DFT results

formula; space group; system; theory; remark; work function [eV]
Zr3IrGa5; P-62m; (10-10) surface, 23.0 Å film; DFT (r2SCAN); -; 3.6
Co2 Ga1 Y2(100) surface; #65; 7.4 Å thick layer; DFT (r2SCAN); doubtful; 3.4
Ir5 W4 Zn1(101) surface; #123; 11.0 Å thick layer; r2SCAN+SOC; -; 4.5
Mo1 Nb1; -; (110) thin film, thickness of about 9 Å, with substitution of the outermost Nb by Ta; DFT (PBEsol); -; 4.7